Simulation summary

compound & space group & functional & result \\
\hline
orthorhombic Sr$_{3}$InAlSi$_{2}$ & Imm2, orthorhombic & r²SCAN & colour parameter L* 71; CIE 1976 a* coordinate -2; CIELAB b* -1; C* (CIELAB color) 3 \\
monoclinic Mg$_{2}$Ag$_{2}$Au & C2/m, monoclinic & r²SCAN & Ag-4d N(E$_{F}$) per eV per Ag atom 0.027; Au-5d N(E$_{F}$) per eV per Au atom 0.042 \\
cubic CaLa$_{6}$Te$_{8}$ & Fm$\bar{3}$m, cubic & r²SCAN+rVV10 & colour parameter L* 47; CIE 1976 a* coordinate 5; CIELAB b* -18; C* (CIELAB color) 18 \\
monoclinic Rb(NH$_{3}$)$_{2}$Se & C2/c, monoclinic & r²SCAN+rVV10 & luminous transmittance T$_{lum}$ for a 10 nm thin film 97 %; bandwidth of hyperbolic dispersion 1.76 eV; interband ε$_{2}$ averaged over 800–2500 nm 0.00 \\